DFT results

Formula & Space group & System & Theory & ħω_p (Drude) [eV] \\
\hline
Nd₂Cu₂Cd intermetallic & Cmmm & - & r2SCAN, from the optical spectrum & 3.85 \\
Ag3O & P-31m & - & r2SCAN, from the optical spectrum & 1.76 \\
Sc6CoSb2 & P-62m & - & r2SCAN+rVV10, from the optical spectrum & 2.01 \\
cobalt aluminum boride Co₃Al₂B₂ & P2/m & - & r2SCAN, from the optical spectrum & 3.00 \\
KBaGa intermetallic & P3̄m1 & - & r2SCAN, from the optical spectrum & 2.43 \\
yttrium indium sulfide Y₂In₂S & R3̄m & - & r2SCAN, from the optical spectrum & 4.32 \\
RbRhBi₃ intermetallic & P2₁/m & - & r2SCAN+rVV10, from the optical spectrum & 2.80 \\
La₂In₃Bi₃ intermetallic & Pmmm & - & r2SCAN+rVV10, from the optical spectrum & 5.31 \\
Sc₄Co₃Ru intermetallic & P4/mmm & - & r2SCAN, from the optical spectrum & 2.99 \\
dysprosium tin telluride Dy₄SnTe₃ & R3̄m & - & r2SCAN+rVV10, from the optical spectrum & 3.74 \\
MgAs2 & C2/m & - & r2SCAN+rVV10, from the optical spectrum & 6.37 \\
scandium gallium nitride Sc₆Ga₂N & Fm3̄m & - & r2SCAN, from the optical spectrum & 2.61 \\
Ba4SnSb & I41/amd & - & r2SCAN+rVV10, from the optical spectrum & 1.87 \\
MnFeGa2 & P4/mmm & - & r2SCAN+rVV10, from the optical spectrum & 3.41 \\
Ni₃PtAl₄ intermetallic & P4/mmm & wavelength: 633, thickness: 10 & r2SCAN, from the optical spectrum & 6.61 \\
Fe2Co3Al & P-3m1 & - & r2SCAN, from the optical spectrum & 5.61 \\
niobium gallium carbide Nb₃GaC₂ & P6₃/mmc & - & r2SCAN, from the optical spectrum & 2.54 \\
holmium gallium selenide Ho₄GaSe₃ & I4/mmm & - & r2SCAN+rVV10, from the optical spectrum & 3.38 \\
full-Heusler Co₂FeGa & - & - & r2SCAN, from the optical spectrum & 5.98 \\
potassium barium copper telluride KBaCu₂Te₄ & I4mm & - & r2SCAN+rVV10, from the optical spectrum & 4.73 \\
B2 PdCu & Pm-3m & - & r2SCAN, from the optical spectrum & 6.04 \\
TaNb₂Au intermetallic & P4₂/mmc & - & r2SCAN, from the optical spectrum & 3.65 \\
yttrium indium germanide Y₂InGe₂ & P4/mbm & - & r2SCAN, from the optical spectrum & 3.62 \\
Pd5Se4 & P21/c & - & r2SCAN, from the optical spectrum & 2.77 \\